Simulation summary

RbTlTe [R3m] was studied in MGGAC, where its hole conductivity effective mass (directional harmonic mean) equals 0.819 m_e. Within OFR2, tetragonal MgGa2GeN4 [#121] is found to have a hole conductivity effective mass (directional harmonic mean) of 0.493 m_e. Within OFR2, PbCdSSe [R3m] is found to have a hole conductivity effective mass (directional harmonic mean) of 0.493 m_e. Within r²SCAN, Pb6SiO8 [F-43m] is found to have a hole conductivity effective mass (directional harmonic mean) of 2.200 m_e and a median optical transition energy of 5.845 eV. Within r²SCAN+D3(BJ), tetragonal Na2Bi2O2SSe [#99] is found to have a hole conductivity effective mass (directional harmonic mean) of 0.875 m_e. Within HSE, tetragonal Mg2GeS4 [#121] (remark: doubtful) is found to have a hole conductivity effective mass (directional harmonic mean) of 1.581 m_e. Within GGA-PBEsol, In4GaP5 [I-4] is found to have a hole conductivity effective mass (directional harmonic mean) of 0.137 m_e, a modulus of rigidity (Hill average) of 35.49 GPa, an aggregate Young's modulus Y (VRH) of 91.05 GPa, a C11 of 109.5 GPa and a C12 of 45.78 GPa. Within AM05, orthorhombic Ca3ZnO4 [#65] is found to have a hole conductivity effective mass (directional harmonic mean) of 0.964 m_e.